DFT results

## a-TiO2 with a surface OH coverage of 4.1 per nm², tricarbonyl(trimethylenemethane)ruthenium adsorbed on a full inhibitor layer of ethanol (bound by EtOH + OH* → C2H5O* + H2O; 4.1 per nm²), less one molecule per cell,, surface cell area 1.46 nm², p = 10 Pa
transition-state theory on optB88-vdW//r2SCAN+rVV10 results
remark: not checked against measurements; one patch of a glass that a learned potential made; with estimated vibrations
log₁₀ of the equilibrium fractional surface coverage of the undissociated molecule at 250 °C, reactions excluded: -6.7

## 4H-SiC(0001), with one H on each top Si atom, after adsorbing 3.1 HCl per nm², 0.98 nm² surface cell
r2SCAN+rVV10 results
remark: a rebuilt layer, which a real surface needn't reach; on the hexagonally stacked one of this polytype's two terraces
q_Cl from Bader charge analysis, averaged over added Cl with 1 Si in the first coordination shell: -0.78 e
mean Cl-Si bond length for added Cl bonded to 1 Si: 2.066 angstrom

## gas-phase EI fragmentation GeHF3 + e⁻ → [GeHF2]⁺ + F + 2e⁻
ωB97M-V//ωB97X-D3(BJ) results
remark: not checked against measurements
thermochemical threshold at 0 K: 14.37 eV

## gas-phase reaction SnH2(C2H4) → SnH2 + C2H4
PBE0-D3(BJ) results
remark: not checked against measurements
bond dissociation enthalpy (BDE) at 298 K: 65.1 kJ mol⁻¹
entropy of reaction, ΔS_rxn (T = 298 K, P = 1 bar): 133 J/(mol K)

## the gas-phase reaction HfCp2Cl2 + SiF(OH)(OSiH3)2 → Hf(OSiF(OSiH3)2)CpCl2 + CpH, second reactant: a molecular model of a silanol beside a fluoride; surface modeled: silica
PW6B95-D3(BJ)//ωB97X-D3(BJ) results
remark: not checked against measurements
Δ‡H at 298 K (singlet PES, referenced to separated reactants): 40.5 kJ mol⁻¹

## a free-standing (110) film of 8 cation layers cut from zinc blende (F-43m) ZnO, indexed on a 4.5 × 4.5 × 4.5 Å cell, bare
one-shot HSE06 on r2SCAN+rVV10 orbitals and geometries results
remark: not checked against measurements; the k-mesh can miss a band edge
EA (bulk band edge, mean of both faces): 4.83 eV

## Os (P63/mmc), Os migration by the vacancy mechanism, self-diffusion
PBEsol on r2SCAN geometries results
diffusion activation energy at the equilibrium vacancy concentration: 6.74 eV

## amorphous mixed oxide of indium, gallium and zinc in the atomic proportions 1:1:4, Ga atom (with a share of the trapped electrons; neighbours O at 1.88, 1.96 and 2.00 Å; nearest metal In at 2.77 Å; 4.32 Å from the defect) at an O vacancy holding one H (charge -1; as H on metal; the missing O was bonded to 1 In and 2 Zn; nearest metals Zn at 1.9 Å, Zn at 1.9 Å, In at 2.5 Å, Zn at 3.0 Å and Ga at 3.1 Å)
LAK ΔSCF on r2SCAN geometries results
remark: not checked against measurements; a learned potential made the glass; metals trap two of the electrons, and in HSE06 such forms are almost never as stable as charge +1; includes a lasting rearrangement of the glass; without the cell's charged background, about 0.2 eV higher per unit of positive charge
Ga 2p XPS binding energy shift vs. the mean over Ga atoms in the defect-free film: 0.08 eV

## gaseous Al(OH)⁺, doublet, cation of: hydroxoaluminium
ωB97X-D3(BJ) results
harmonic frequency ω_1 (of 4 modes, lowest first): 163 cm-1
harmonic frequency ω_2 (of 4 modes, lowest first): 174 cm-1
harmonic frequency ω_3 (of 4 modes, lowest first): 1062 cm-1
harmonic frequency ω_4 (of 4 modes, lowest first): 3972 cm-1

## amorphous HfO2 with 6.7 OH per nm², (cyclopentadienyl)tris(dimethylamido)hafnium adsorbed on a full inhibitor layer of 3-hexyne (bound by hexyne + H* → C6H11*; 2.5 per nm²), 1.19 nm² cell, gas at 10 Pa
transition-state theory on r2SCAN+rVV10 results
remark: not checked against measurements; one patch of a glass that a learned potential made; with estimated vibrations
log₁₀ of the equilibrium fractional surface coverage of the undissociated molecule at 250 °C, reactions excluded: -8.7

## monoclinic indium gallium zinc oxide InGaZnO4 (P2/m), vacancy–H complex (v_Ga–H_i), Ga and Zn ordered in rows, charge -1, spin 1/2, about C1 symmetry, nucleus: In with 6 O at 2.12 to 2.26 Å, 4.76 Å from the atom with the most spin
r2SCAN on HSE06 geometries results
remark: this charge is never the stable one; the isotropic part lacks core polarization
isotropic part of the ¹¹⁵In hyperfine interaction: -20.7 MHz
¹¹⁵In anisotropic HF coupling A_aniso (A∥ = A_iso + 2A_aniso): 0.47 MHz

## amorphous mixed oxide of indium, gallium and zinc in the atomic proportions 1:1:2, Zn atom (neighbours O at 1.81, 1.89 and 1.91 Å; nearest metal In at 2.99 Å; 3.75 Å from the defect) at an O vacancy holding one H (charge 0; as H on metal; the missing O was bonded to 3 In and 1 Zn; nearest metals Zn at 1.9 Å, In at 2.2 Å, In at 2.8 Å, In at 3.4 Å and Zn at 3.8 Å)
r2SCAN results
remark: a learned potential made the glass; this form is never the stable one in HSE06
s-channel spin population in the atom's projector augmented-wave sphere: -0.004 electrons
p component of the local spin magnetization in the PAW sphere: 0.001 electrons
spin-up minus spin-down d occupation in the atom's PAW sphere: 0.015 electrons